Calculated properties

* 4H-SiC, beryllium–fluorine defect pair ($\mathrm{Be_{Si}}$–$\mathrm{F_{i}}$), ground-state structure at each charge state q: HSE06 hybrid DFT (remark: it may have changed its form; not checked against measurements) (0/-1) charge transition level above the VBM at +1% strain under uniaxial stress along [100], most favorable defect orientation 1.068 eV
* PdSi (Pnma), free-standing 0.99 nm diameter [010] nanowire, 18 atoms per repeat, as Pd9Si9: PBEsol on rescaled r2SCAN geometries (remark: not checked against measurements) excess energy with respect to bulk at 0 K 0.668 eV atom⁻¹, excess energy normalized by the nominal surface area at 0 K 1.81 J m⁻²
* Mo3Si (Pm-3n), free-standing 1.16 nm thick (100) film, 9 atomic layers, both faces Mo/Si-terminated, 300 K, current along the less conductive in-plane <100> axis: RPBE on rescaled r2SCAN geometries (remark: not checked against measurements) conductance per unit width in the ballistic limit 10.5 G₀/nm, ballistic Landauer conductance per cross-sectional area G/A 0.696 ×10¹⁵ S/m², (G$_{bal}$/A)/(G$_{bal}$/A)_bulk 0.866, ratio of electrical conductivity to that of the bulk for a common constant relaxation time 0.597
* amorphous SiO$_2$ grafted with 4.1 Si-CH$_3$ per nm², one impact of a neutral 25 eV Xe atom, along the surface normal, aiming point 0.1 Å from the uppermost Si atom, trajectory missing H 1.7 Å above the top by 1.28 Å and C 0.8 Å above the top by 1.40 Å, 0 K slab: r2SCAN meta-GGA (remark: not checked against measurements; one trajectory, not a mean; a learned potential made the glass; too near zero to tell its sign) ΔE from the pre-impact slab and free projectile to the relaxed slab and everything that left it, at rest -0.07 eV
* BAs (F$\bar{4}$3m), cleavage along the (110) plane, boron and arsenic in the top layer of each fracture surface, split between planes spaced 1.69 Å apart: r2SCAN meta-GGA (remark: on a k-mesh that may miss the band edges) calculated band gap at large rigid separation 0.10 eV
* amorphous In-Ga oxide (In:Ga = 1:2), O atom (bonded to 1 In and 2 Ga; 2.43 Å from the defect) at an O vacancy holding one H (charge +1; as H on metal; the missing O was bonded to 1 In and 3 Ga; nearest metals Ga at 1.9 Å, Ga at 1.9 Å, Ga at 2.2 Å, In at 2.3 Å and Ga at 3.4 Å): r2SCAN meta-GGA (remark: not checked against measurements; a learned potential made the glass; without the cell's charged background, about 0.2 eV higher per unit of positive charge; with the core hole its sign may differ) initial-state contribution to the O 1s binding energy shift from the average over O atoms in the defect-free film 0.52 eV, O 1s binding energy shift in the initial-state approximation, relative to the same atom without the defect 0.43 eV
* Au (Fm-3m), free-standing 0.71 nm thick (111) film, 3 atomic layers, with 6.8 H atoms/nm² adsorbed in an ordered layer on the top face: PBEsol + non-self-consistent spin-orbit coupling on rescaled r2SCAN geometries N(E$_F$) per atom of the conductor 0.376 states/(eV atom)
* 6-cation-layer (100) free-standing slab of ZnO in the body-centred tetragonal (P42/mnm) phase, Miller indices referred to a 5.5 × 5.5 × 3.3 Å cell, 2×1 surface cell, 4 H$_2$O adsorbed per 36 Å² cell on each surface: r2SCAN+rVV10 (remark: not checked against measurements; some molecules are loosely bound and turn easily; sensitive to the arrangement of H; the k-mesh can miss a band edge) electron affinity from the bulk CBM, averaged over both surfaces 4.69 eV
* amorphous Ga-Zn-O with Ga:Zn = 1:5, O atom (neighbours Zn at 1.87 Å (which has 3 O), Zn at 1.89 Å (4 O), Zn at 1.89 Å (4 O), Zn at 2.20 Å (5 O); 3.66 Å from the defect) at an O vacancy (charge +2; the missing O was bonded to 4 Zn; nearest metals Zn at 2.3 Å, Zn at 2.4 Å, Zn at 2.6 Å, Zn at 3.3 Å and Zn at 3.4 Å), 1 eV line broadening, absolute energy scale set by the measured peak of ZnO: r2SCAN with half a core hole (remark: not checked against measurements; a learned potential made the glass) O K-edge XAS peak cross-section (1st of 4 peaks) 0.97 Mb, σ$_{abs}$ at O K-edge peak 2 of 4 1.02 Mb, σ$_{peak}$ (O K-edge XAS, peak 3 of 4) 0.77 Mb, oxygen K-edge X-ray absorption cross section at peak 4 of 4 0.58 Mb
* gaseous Ge(NH2)2, name: diamidogermanium: binary-encounter-Bethe (BEB) theory on G0W0 levels//ωB97X-D3(BJ) (remark: not checked against measurements) total EI cross section (70 eV) 9.56 Å², total EI cross section (100 eV) 9.13 Å², total EI cross section (200 eV) 7.07 Å², total EI cross section (500 eV) 4.08 Å², total EI cross section (1000 eV) 2.45 Å²
* *CH$_3$CH(CH$_3$)OH → *CH$_3$CH(CH$_2$)OH + *H on PF$_3$*-precovered Ru(0001), 2.9 PF$_3$* nm⁻², slab area 1.02 × 10⁻¹⁴ cm² per cell: r2SCAN+rVV10//rev-vdW-DF2 (remark: the same calculation in rev-vdW-DF2 missed its lab check on clean surfaces' barriers) forward activation barrier from the adsorbed reactant 0.51 eV, change in apparent activation energy relative to the clean surface, both measured from the gas phase -0.20 eV
* amorphous phase of Ta$_{48}$C$_{12}$N$_{40}$, melt-and-quench structure, atoms held fixed: r2SCAN + Kubo-Greenwood on PBEsol geometries (remark: this method missed its lab check on glasses; the true value may be far higher, owing to localization; some light atoms bonded to each other; a learned potential made the glass) ρ$_0$ 313 micro-ohm cm